Computed values

Q: What does DFT-r2SCAN give for Co1 F6 Fe1 Rb1 (C2/m)?
A: The net moment is 0.3 μB per atom.

Q: What does B3LYP give for Ge1 O6 Sr1 Ti2 (P4/mmm)?
A: The computed band gap is 3.7 eV.

Q: What does DFT (LDA) give for Ba1 Bi1 Pd2 Sb1 (Pmm2)?
A: The density of states within about 0.2 eV of the Fermi level is 0.559 states/eV per atom.

Task: estimate the HSE06@PBE result for Al1 Ga1 In1 N3 (P3m1) (-2.25% biaxial strain parallel to (0001), zero out-of-plane strain).
Answer: computed band gap 1.9 eV